Calculated properties

| Compound | Space group | System | Method | Frequency below which heat is carried in 100 nm grains (50%) [cm-1] | Frequency below which heat is carried in 100 nm grains (90%) [cm-1] |
|---|---|---|---|---|---|
| CsYZnSe₃ | Cmcm | at 600 K | r2SCAN+rVV10 | 52 | 153 |